PdTeS (space group Pca21) by PBE (remark: doubtful: it includes the strain energy of another functional's geometry) => formation energy -0.19 eV per atom
In4AlSb5 (space group I-4) by LDA (remark: doubtful: it includes the strain energy of another functional's geometry) => formation energy -0.07 eV per atom
SnSiGe2 (space group Pmn2_1) by r2SCAN => formation energy 0.05 eV per atom
HfNiGeSi (space group Pmn2_1) by AM05 (remark: doubtful: it includes the strain energy of another functional's geometry) => formation energy -0.52 eV per atom